Calculated properties

pristine TiN(100) against an amorphous SiO₂ surface carrying 4.1 OH groups per nm², initial uptake of MoO2Br2 with no inhibitor, precursor partial pressure 10 Pa
functional: transition-state theory on r2SCAN+rVV10 (no better than guessing on published processes)
remark: this method missed its lab check on sticking probabilities; first steps on ideal surfaces, not a film's selectivity; one patch of a glass that a learned potential made; the limits are for a further step that takes 1 s or no time; the slab has a lower form; this approach missed its lab check on selectivity; uptake on TiN(100) may be too high
lower limit of log10 of the uptake rate on TiN(100) over that on SiO2 (250 °C): 2.2
lower limit of log10 of the uptake rate on TiN(100) over that on SiO2 (400 °C): 2.8
lower limit of log10 of the uptake rate on TiN(100) over that on SiO2 (550 °C): 3.2
upper limit of log10 of the uptake rate on TiN(100) over that on SiO2 (250 °C): 4.6
upper limit of log10 of the uptake rate on TiN(100) over that on SiO2 (400 °C): 4.7
upper limit of log10 of the uptake rate on TiN(100) over that on SiO2 (550 °C): 4.7